We ran WC on yttrium silver lead sulfide (YAgPb<sub>2</sub>S<sub>4</sub>) in P2/m, monoclinic and found that its electron effective mass is 0.28 mₑ.
We ran r2SCAN+rVV10 on silver titanium telluride (Ag<sub>4</sub>TiTe<sub>4</sub>) in I-42m, tetragonal and found that its electron effective mass is 0.92 mₑ.
When hafnium iridium bismuth antimonide (Hf<sub>4</sub>Ir<sub>4</sub>BiSb<sub>3</sub>) in P-43m, cubic is calculated with PBEsol, the electron effective mass is 0.13 mₑ.
When calcium magnesium cadmium oxide (CaMgCd<sub>2</sub>O<sub>4</sub>) in Cmmm, orthorhombic is calculated with HSE06, the electron effective mass is 0.23 mₑ.
When Ba4P2IBr in P2/m is calculated with mTASK (remark: doubtful), the electron effective mass is 0.54 mₑ.
When gold tin sulfide (Au<sub>2</sub>SnS<sub>3</sub>) in Cc, monoclinic is calculated with PBEsol, the electron effective mass is 0.30 mₑ.
When radium bismuth oxide (RaBi<sub>2</sub>O<sub>6</sub>) in P-31m, trigonal is calculated with r²SCAN, the electron effective mass is 0.41 mₑ.
We ran HSE06 on BaBiNbO₆ in No. 149 and found that its electron effective mass is 0.54 mₑ.
When Sn4TeSeS6 in R3m is calculated with LDA (remark: doubtful: the gap is so narrow that the bands may be inverted), the electron effective mass is 0.42 mₑ.
When RbCrTeS in Cm is calculated with HSE12 (remark: doubtful), the electron effective mass is 0.42 mₑ.
When ordered KNa<sub>0.5</sub>Li<sub>0.5</sub>ZnTe<sub>2</sub> in C222, orthorhombic is calculated with PBEsol+D3, the electron effective mass is 0.16 mₑ.
We ran r²SCAN on ordered NaBeAs<sub>0.25</sub>P<sub>0.75</sub> in Imm2, orthorhombic (remark: doubtful) and found that its electron effective mass is 0.56 mₑ.